Simulation summary

A Sb_Mg center in wurtzite magnesium selenide in P6₃mc (1 of 24 replaced) was studied in DFT-PBEsol, where its total spin magnetic moment of the cell equals 1 μB and its highest spin moment of any atom equals 0.355 μB.
Within DFT-HSE06, the (110) facet of MgPd₅Ag₄ in P4/mmm (8.9-Å-thick slab) is found to have a calculated electronic band gap of 0.00 eV.
Within vdW-DF-C09, a neutral Mo_Al center in Mo₆PtAl in P4̄m2 (pure-element reservoirs, 32-atom supercell) (remark: doubtful: it includes the strain energy of another functional's geometry) is found to have a formation energy E_f of 1.12 eV.
Within DFT-HSE06, Sn₅S₆ in C2/m is found to have a shortest interatomic distance of 2.555 Å.
Au5Sb3 in Pmm2 was studied in vdW-DF3-opt2 (remark: doubtful), where its electronic DOS in a window of about ±0.4 eV centered on the Fermi energy equals 0.344 states/eV per atom.
Within r2SCAN+rVV10, the (112̄0) facet of Y₂NiZnO₆ in R3̄ (8.1-Å-thick slab) is found to have a γ_surf of 1.58 J/m².
Within HSE12s, gallium antimonide in R3̄m is found to have a calculated electronic band gap of 0.50 eV. In experiments on GaSb (sphalerite, F-43m), the band gap is 0.68 eV (298 K).
A 2D sheet of Mo₂SSeTe₂ in Cm (thickness 1 layer) was studied in SCAN+rVV10, where its calculated minimum direct band gap equals 1.476 eV.
A Fe_Pd center (12-fold site) in Pd₇CuP₂ in Fmmm (1 of 21 replaced) was studied in DFT-r2SCAN, where its lattice parameter a equals 5.554 Å, its b-axis lattice constant equals 5.560 Å, its length of lattice vector c equals 19.07 Å, its average nearest-neighbor distance at the 12-coordinate dopant site equals 2.740 Å and its relative change in volume per atom equals -0.329 %.
Within SevenNet-0 (machine-learned potential), a neutral Hf_Ti center (site 1 of 3) in Ti₅Hf₂C₂N₅ in C2/m (pure-element reservoirs, 42-atom supercell) is found to have a formation energy E_f of -0.12 eV.
Within SevenNet-0 (machine-learned potential), ScInGaAlO6 in R3 is found to have a Voigt–Reuss–Hill shear modulus of 72.87 GPa, a Young's modulus (Voigt–Reuss–Hill average) of 187.3 GPa, a highest Gamma-point phonon wavenumber of the calculated cell of 643.0 cm^-1, a ΔE_mix vs. R3̄ In₂GaAlO₆ and R3̄ Sc₂GaAlO₆ of 7.206 meV per atom, a ν_H of 0.285 and a longitudinal sound velocity v_l (polycrystalline) of 6.667 km s⁻¹.
A Sn_Sb center (site 3 of 3) in Ga₂AlAsSb₂ in P2 (1 of 8 replaced) was studied in DFT-PBEsol, where its substitution energy E_sub equals 0.64 eV.
Within MVS, SrZn₂ in P6/mmm is found to have an electronic DOS in a window of about ±0.2 eV centered on the Fermi energy of 0.698 states/eV per atom and a ⟨v_F⟩ of 6.372 10⁵ m/s.
Within PET-MAD-S 1.6 (machine-learned potential), a Si_Ga center in In₃GaBi₄ in P4̄3m (1 of 4 replaced) is found to have a substitution energy E_sub of 1.15 eV.
A neutral Rh interstitial in SrRhO6I in P312 (27-atom cell, from the pure elements) was studied in DFT-r2SCAN (remark: doubtful), where its formation energy E_f equals 3.09 eV.
The (112̄0) facet of TlNiGaF₆ in P312 (5.2-Å-thick slab) was studied in DFT-PBEsol, where its γ_surf equals 0.42 J/m².
Within r2SCAN+SOC, Ta substituting for Ti (site 1 of 3) in Ti5Ge in C2/m (1 in 30) is found to have an electronic DOS in a window of about ±0.4 eV centered on the Fermi energy of 1.122 states/eV per atom.
A neutral Va_Sn center (site 1 of 2) in MgFeSn₂O₆ in R3 (pure-element reservoirs, 40-atom supercell) was studied in DFT-r2SCAN (remark: doubtful: the reference from which the result counts may be unsound), where its formation energy E_f equals 0.37 eV.
Within DFT-r2SCAN, Hf₅Ti₃C₈ in Cm is found to have a lattice parameter a of 5.562 Å, a b-axis lattice constant of 3.211 Å and a length of lattice vector c of 20.93 Å.
Within SevenNet-l3i5 (machine-learned potential), a F_O center (site 1 of 3) in strontium gallate in Ama2 (1 of 24 replaced) is found to have a substitution energy E_sub of -0.03 eV.
Ge substituting for Sb in Al6P5Sb in C2 (1 in 4) was studied in DFT-PBEsol (remark: doubtful), where its substitution energy E_sub equals 1.01 eV.
A Co_Cu center in Ca₂YCu₂ in P4/mbm (1 of 12 replaced) was studied in DFT-PBEsol (remark: doubtful), where its substitution energy E_sub equals 0.61 eV.
Zr6MnSnPb in P-6 was studied in HISS, where its electronic DOS in a window of about ±0.4 eV centered on the Fermi energy equals 0.710 states/eV per atom and its ΔE_mix vs. P6̄2m Zr₆MnSn₂ and P6̄2m Zr₆MnPb₂ equals -0.418 meV per atom.
Within DFT-PBEsol, a 2D sheet of Hf₃PtS₈ is found to have a CBM depth below vacuum of 5.01 eV.
Within PET-MAD-S 1.6 (machine-learned potential), PdGaF₆ in P1̄ is found to have an incompressibility of 42 GPa.
Within PET-MAD-S 1.6 (machine-learned potential), a Zn_Al center (9-fold site) in LaIrAl₆ in P4/mmm (1 of 24 replaced) is found to have a substitution energy E_sub of 0.61 eV.
IrCu in Fddd was studied in DFT-r2SCAN, where its lattice parameter a equals 5.288 Å, its b-axis lattice constant equals 5.290 Å, its length of lattice vector c equals 7.425 Å, its ρ equals 16.36 g cm⁻³, its avg. NN distance r_NN equals 2.635 Å and its mean separation ⟨d⟩ between copper and its 12 closest neighbors equals 2.638 Å.
Within PET-OMat-S (machine-learned potential), a neutral Va_Ta center (site 2 of 2) in Ta₂NbWS₈ in Pmm2 (pure-element reservoirs, 24-atom supercell) (remark: doubtful: it includes the strain energy of another functional's geometry) is found to have a formation energy E_f of 5.68 eV.
A sheet of TiSe2 in R-3m (1 layer) was studied in optB88-vdW (remark: doubtful), where its work function φ equals 5.60 eV.
Within DD-RSH-CAM, Sb substituting for P (site 2 of 2) in Mg2Si2P3As in C2 (1 in 12) is found to have a calculated largest gap near E_F of 1.946 eV and a calculated HOMO-LUMO energy gap ΔE_HL of 1.946 eV.
Within HSEsol+SOC, PtBiS in P2₁3 is found to have an electronic DOS in a window of about ±0.4 eV centered on the Fermi energy of 0.376 states/eV per atom.
WVS₃Se in P3m1 was studied in DFT-r2SCAN, where its electronic DOS in a window of about ±0.4 eV centered on the Fermi energy equals 0.180 states/eV per atom, its spin polarisation near the Fermi level equals -48.02 % and its highest spin moment of any atom equals 0.972 μB.